1. beta-SiC, Fᵢ center, net charge +1 e: r2SCAN nearest-neighbor F–C distance 1.52 Å, nearest-neighbor F–Si distance 1.64 Å, distance between F and its 2nd closest neighboring C atom 2.32 Å, distance from F to each of its 2nd to 3rd closest Si neighbors 2.39 Å
2. free-standing GaS monolayer with Si at the Ga site: r²SCAN+rVV10+SOC (remark: such values missed their lab check) (0/+) charge transition level above the VBM 2.09 eV, (0/+) charge transition level below the CBM 0.71 eV, ε(+1/0) vs. vacuum -4.40 eV, (−/0) charge transition level above the VBM 2.39 eV, (−/0) charge transition level below the CBM 0.41 eV, ε(0/-1) vs. vacuum -4.10 eV
3. OH-terminated α-Al₂O₃(0001) (hydroxylated, 15.3 bridging groups per nm²), etch step *Al + *OH + HBr(g) → *Al-Br + H2O(g) (HBr turning OH into H2O), A = 1.37 nm² per surface cell: rev-vdW-DF2//r²SCAN+rVV10 (remark: not checked against measurements) reaction energy ΔE = E(separated products) − E(separated reactants) 0.28 eV, E_rxn at the best site found, isolated reactants to isolated products 0.29 eV
4. gas-phase bond fission of CHClI yielding CHCl + I: CCSD(T)//ωB97X-D3(BJ) (remark: not checked against measurements; a ground state's spin is unsure; spin-contaminated) bond dissociation energy (BDE) at 0 K 2.32 eV